DFT results

InAl2P2Sb [Cm, #8]
functional: PBEsol
G_Hill: 34.90 GPa
Young's modulus E in the Hill approximation: 89.37 GPa
isotropic Poisson ratio (VRH): 0.281
empirical-model Hv: 5.270 GPa

ZrFeNi3Pd [R3m, #160]
functional: EAM (force field)
G_Hill: 64.24 GPa
Young's modulus E in the Hill approximation: 173.1 GPa
maximum zone-centre vibrational frequency of the computational cell: 404.8 cm^-1
isotropic Poisson ratio (VRH): 0.348
longitudinal sound velocity v_l (polycrystalline): 5.548 km/s
transverse sound velocity v_t of the polycrystalline aggregate: 2.682 km/s